Computed values

We ran optPBE-vdW on Ta2V2Cr3W5Mo4 (I-42m, #121) (remark: doubtful: it includes the strain energy of another functional's geometry) and found that its ΔH_mix relative to TaVW4Mo2 (P-4m2) and TaVCr4Mo2 (P-4m2) is 38.57 meV atom⁻¹. We ran HSE06 on a two-dimensional crystal of GeBi2Se4 (R-3m, #166) (1L) and found that its calculated minimum direct energy gap is 1.511 eV. When Nb substituting for Fe in L10 NiFe (P4/mmm) (1 in 16) is calculated with PET-OMat-S (machine-learned potential), the substitution energy E_sub is 0.00 eV. We ran PET-MAD-S 1.6 (machine-learned potential) on silver at the zinc position (Ag_Zn) in ordered Hg0.5Zn0.5Se (P-4m2, #115) (site fraction 1/8) and found that its substitution energy E_sub is 1.76 eV.